DFT results

According to r²SCAN, Ta$_4$V$_2$Au$_3$C$_3$ (C2/c, No. 15) has a formation enthalpy of -0.47 eV/atom.

At the r²SCAN level, BaGaB4O8(OH)·H2O (P-1) shows an elastic constant C$_{45}$ of 3.1 GPa, an elastic constant C$_{46}$ of -0.9 GPa and an elastic constant C$_{56}$ of -2.5 GPa.

At the r²SCAN level, Ti$_2$Pd$_9$Al (P4/mmm, No. 123) shows an intensity reflection coefficient at 450 nm of 61 %, an intensity reflection coefficient at 550 nm of 66 %, an intensity reflection coefficient at 633 nm of 67 % and an intensity reflection coefficient at 650 nm of 66 %.

According to r2SCAN+rVV10, BaSr$_2$SnCl$_8$ (Pmmm, No. 47) has a hole effective mass along b of 0.94 mₑ, an effective mass of holes in the a direction of 4.2 mₑ and a c-axis hole mass m$_h$,c of 28 mₑ.